Simulation summary

Nb8Co4SnSb3 (Cm, no. 8), (100)-plane biaxial strain: -1.2% by MACE-MPA-0 (machine-learned potential) => strain energy Es 3.201 meV/atom, average in-plane stress (tensile positive) -2.541 GPa
TiCo6Al6 (Immm), -2% biaxial strain in the (001) plane by EAM (force field) (remark: doubtful: it relaxed to a cell whose proportions differ from the given one's by over 8%) => strain energy Es 4.855 meV/atom, average in-plane stress (tensile positive) -2.789 GPa
Y2Ni4AlSi3 (P-4m2, no. 115), (001)-plane biaxial strain: -1.6% by PBEsol => strain energy Es 4.570 meV/atom, average in-plane stress (tensile positive) -3.035 GPa
3R-silver aluminate, uniaxial [1-100] strain of -0.8% by r²SCAN => strain energy Es 0.712 meV/atom, tension-positive uniaxial stress -2.374 GPa